| crystal | system | functional | remark | ⁷¹Ga quadrupolar coupling constant C_Q [MHz] |
|---|---|---|---|---|
| a-InGaZnO4 (cooling rate 270 K/ps) | Ga atom (bonded to 4 O; to 5 O without the defect; 2.35 Å from the defect) at an O vacancy (charge 0; the missing O was bonded to 1 In, 2 Ga and 1 Zn; nearest metals Ga at 1.5 Å, Zn at 1.7 Å, Ga at 2.4 Å, In at 2.5 Å and In at 3.5 Å) | LAK on r²SCAN geometries | such values missed their lab check; a learned potential made the glass | 13.5 |